{"compound": "AgReO4", "space_group": "I41/a", "method": "G0W0@r²SCAN (with r²SCAN's spin-orbit coupling added)", "calculated least direct gap by G0W0 with spin-orbit coupling [eV]": 4.16, "calculated excess of the least direct gap over the band gap by G0W0 with spin-orbit coupling [eV]": 0.12}